Computed values

r2SCAN meta-GGA run on cristobalite-type GeO2 (P41212, tetragonal) finished: C33 = 43.08 GPa, C44 = 46.68 GPa, polycrystalline longitudinal sound velocity = 3.728 km/s, transverse acoustic velocity v_T in polycrystalline form = 2.556 km/s, Debye temperature from elastic wave velocities = 338.2 K; vs experiment: GeO2 (rutile, P42/mnm): longitudinal speed of sound 8.56 km/s (293 K, Hill average of single-crystal elastic constants, ultrasonic pulse), transverse speed of sound 4.9 km/s (298 K), Debye temperature 773.3 K (293 K, from elastic constants, Hill average of single-crystal elastic constants, ultrasonic pulse)
DFT (PBEsol) run on Mn3Ni2IrSi6 (C2/m) finished: atomic volume = 11 Å³ per atom
vdW-DF-cx run on CaPd3Ge (Imma, orthorhombic), fixed BaPd3Ge cell finished: density of states within about 0.2 eV of the Fermi energy = 0.422 states/eV per atom
r2SCAN+rVV10 run on CdZnTe2 (Pna21) (remark: doubtful: it includes the strain energy of another functional's geometry) finished: heat of formation = -0.5 eV/atom
PET-OMAD-S (machine-learned potential) run on BaSrTe2 (P4/mmm, tetragonal) finished: heat of formation = -1.7 eV/atom
PET-MAD-S 1.6 (machine-learned potential) run on In3VO7 (R3m, rhombohedral) finished: B_0 = 103 GPa
r2SCAN meta-GGA run on Ti2Pt3 (Immm) finished: heat of formation = -1.0 eV/atom
r2SCAN meta-GGA run on Au5Mn2Sb (I4/mmm, tetragonal) finished: total magnetic moment per atom = 0.0 μB per atom